First-principles data

We ran RPBE on S solute at the (202̄1)[12̄10] symmetrical tilt grain boundary in hcp Ru (solute coverage of one atom per 0.72 nm²) (remark: the same calculation in r2SCAN missed its lab check) and found that its segregation energy from a substitutional site in bulk Ru (negative if bound) (most stable site) is -1.43 eV.